DFT results

Formula; Symmetry; System; Theory; Distance from H to Hf (the nearest Hf among the neighbors of H and of its starting site) [Å]; Distance from H to Hf (the 2nd nearest Hf among the neighbors of H and of its starting site) [Å]; Distance from H to Hf (the 3rd nearest Hf among the neighbors of H and of its starting site) [Å]; Distance from H to O (the nearest O among the neighbors of H and of its starting site) [Å]; Distance from H to O (the 2nd nearest O among the neighbors of H and of its starting site) [Å]; Distance from H to O (the 3rd nearest O among the neighbors of H and of its starting site) [Å]
monoclinic hafnium dioxide; P21/c; H_O, threefold O site, charge -1, H relaxed off the site; hybrid DFT (HSE06); 2.00; 2.11; 2.18; 2.42; 2.51; 2.52